Q: What does r²SCAN give for the (110) zinc-blende titanium monocarbide surface (#216) (10.0-Å-thick slab)?
A: The E_vac − E_CBM is 3.27 eV.